First-principles data

Formula, System, Functional, Result
gaseous Al(OH)(Me-amd)2, "name: bis(N,N'-dimethylacetamidinato)(hydroxo)aluminium", ωB97M-V//ωB97X-D3(BJ), nitrogen 2p content of the orbital vacated by vertical electron removal 86 %; hydrogen 1s content of the orbital vacated by vertical electron removal 10 %; RMS radius of the orbital vacated by vertical ionization 1.8 angstrom
gaseous Pt(OH)(Me-amd), "name: (N,N'-dimethylacetamidinato)(hydroxo)platinum", ωB97M-V//ωB97X-D3(BJ), nitrogen 2p content of the orbital vacated by vertical electron removal 61 %; platinum 5d content of the orbital vacated by vertical electron removal 27 %; hydrogen 1s content of the orbital vacated by vertical electron removal 7 %; RMS radius of the orbital vacated by vertical ionization 1.8 angstrom